Computed values

Ba2GeSe (Cmcm, orthorhombic) by r2SCAN+rVV10 => calculated band-gap energy 0.00 eV
wurtzite-derived zinc silicon nitride by Boltzmann equation in r2SCAN => r2SCAN coherence fraction κC/(κP + κC) at 300 K 0.41 %, κph anisotropy ratio (max/min, 300 K, r2SCAN-BTE) 1.19, r2SCAN BTE phonon thermal conductivity κph in the direction of poorest heat conduction at 300 K 50.73 W m⁻¹ K⁻¹, mean fractional phonon linewidth ⟨Γ/ω⟩ at T = 300 K from r²SCAN 0.8 %, κl,avg (300 K, phonon BTE, r2SCAN) 54.38 W m⁻¹ K⁻¹
Ta4FeGe (P4/mcc, tetragonal) by r²SCAN => bulk modulus 213 GPa
Sr3Pd2 (R-3, rhombohedral) by r2SCAN+rVV10, from the Fermi surface => average plasma frequency 2.22 eV
zinc phosphorus trisulfide (C2/m, monoclinic) by r2SCAN+rVV10 => cell volume per atom 19.8 Å³ per atom
TiGeTe4 (Cmc2_1, orthorhombic) by derived from AMSET without the carriers' screening of phonons (r2SCAN's bands fitted to HSE06's, with spin-orbit coupling), and from the phonons' Boltzmann equation (r2SCAN+rVV10) => dimensionless figure of merit at 600 K, optimized over hole concentration, with the phonon thermal conductivity scaled from 300 K 0.532
Zn2NI (100) surface (Pnma, orthorhombic) by r²SCAN (remark: perhaps lowered by a distortion) => γ_surf 0.64 J m-2
ZrTi3Al4 (P4/mmm, tetragonal) by r²SCAN => E_f -0.43 eV atom⁻¹
Sc2TiN3 (I4/mmm, tetragonal) by r²SCAN => density 4.67 g cm⁻³, energy above the convex hull of competing phases 23 meV/atom, cohesive energy (E_coh) 6.59 eV atom⁻¹, electronic density of states at the Fermi level N(EF) 0.23 per eV per atom
Pr2NiZrO6 (P21/c) by r2SCAN+U => cell volume per atom 13.0 Å³ per atom
strontium hexahydroxozincate (P2_1/c, monoclinic) by DD-r2SCANH with spin-orbit coupling => calculated band-gap energy 7.52 eV
InSb3S6 (Cmc2_1, orthorhombic) by Boltzmann equation in r2SCAN+rVV10 => mean relative phonon linewidth at 300 K (dispersion-corrected r2SCAN) 17.1 %
GdCo4B (P6/mmm, hexagonal) by r2SCAN+DMFT at 600 K with a fixed double counting, paramagnetic, with an assumed rate for phonons => DMFT resistivity at 600 K 84.9 μΩ-cm
Tb3GaTe2 (Immm, orthorhombic), temperature: 300, mass of: Ga, mass: 280.0 by Boltzmann equation in the hybrid HSE06, with Ga's mass set to 280 (remark: without scattering by electrons; metallic, and in good metals electrons carry most of the heat; the lattice part leaves out scattering by electrons, so may be too high) => lattice thermal conductivity along the b axis at 300 K from the Boltzmann transport equation in HSE06 with the atomic mass of one element changed 13.18 W m⁻¹ K⁻¹, c-axis lattice thermal conductivity κl at T = 300 K from Boltzmann transport with the HSE06 hybrid functional and a modified mass for one element 5.83 W m⁻¹ K⁻¹
Pd6Se (Pnma, orthorhombic) by r²SCAN => mean imaginary relative permittivity ε″ due to interband transitions in the 800–2500 nm range 43.0, spectrally averaged (700–1350 nm) volume-normalised absorption of a small nanosphere in water 4.9 μm² per μm³, spectrally averaged (400–700 nm) volume-normalised absorption of a small nanosphere in water 15.6 μm² per μm³
SrLaFeSnO6 (P2_1, monoclinic) by r2SCAN+U => modulus of elasticity in shear 81 GPa, E 209 GPa
Ca3Nb4O12F2 (12-32) surface (R-3m, rhombohedral) by r²SCAN => γ_surf 1.04 J m-2
sodium aurate (Cmcm, orthorhombic) by r²SCAN => cell volume per atom 14.6 Å³ per atom
Nd2CdO2Se2 (P4_2/nmc, tetragonal) by HSE (remark: 4f levels left out) => calculated lowest direct bandgap 3.02 eV, calculated SOC-corrected band gap 2.90 eV
SmPdGa (210) surface (Pnma, orthorhombic) by r²SCAN => vacuum work function 3.46 eV
SbSiTe3 (R-3, rhombohedral) by derived from perturbation theory for the dielectric response (r2SCAN) => highest principal index of refraction 4.28, mean Born dynamical charge on Sb 5.25 e
calcium ferrite-type CaAl2O4 by HSE => κph(300 K) along a from HSE06 Boltzmann transport calculations 10.07 W m⁻¹ K⁻¹, phononic thermal conductivity κph parallel to the crystallographic b axis at 300 K from the BTE at the HSE06 level 21.48 W m⁻¹ K⁻¹, HSE06 κph(300 K) along the crystallographic c axis from the Peierls–Boltzmann equation 9.26 W m⁻¹ K⁻¹, cutoff MFP giving half of the total lattice thermal conductivity at 300 K by the BTE with the HSE06 hybrid functional 20.2 nm, isotopically pure mean κL at 300 K (HSE06, BTE) 13.75 W m⁻¹ K⁻¹, HSE06-BTE ratio of four-phonon to total scattering for heat-conducting modes at T = 300 K 3.4 %
Sc5SiTe5 (C2/m, monoclinic) by r²SCAN => density 5.07 g cm⁻³, energy above the convex hull of competing phases 34 meV/atom, cohesive energy (E_coh) 4.59 eV atom⁻¹, electronic density of states at the Fermi level N(EF) 0.28 per eV per atom
boron (R-3m, rhombohedral), temperature: 300 by Boltzmann equation in PET-MAD, on a structure that the potential relaxed and DFT didn't => off-diagonal share of the lattice thermal conductivity at 300 K in an MLIP-based BTE calculation 0.38 %, four-phonon scattering rate normalized to the total rate for heat-carrying phonons at 300 K (BTE with MLP force constants) 3.4 %, thermal-conductivity-weighted median phonon mean free path at 300 K from the BTE with a machine-learning interatomic potential 187.3 nm, lattice thermal conductivity κa at 300 K (Boltzmann transport, ML potential) 91.71 W m⁻¹ K⁻¹, lattice thermal conductivity along the b axis at 300 K from the Boltzmann transport equation with a machine-learning potential 91.71 W m⁻¹ K⁻¹, κL,c(300 K) from MLIP + phonon BTE 112.58 W m⁻¹ K⁻¹; vs observed: B (phase not stated): thermal conductivity 27.6 W/(m K) (300 K); B (β, R-3m): thermal conductivity 0.27 W/(cm K) (single crystal, 290 K, averaged over crystal directions)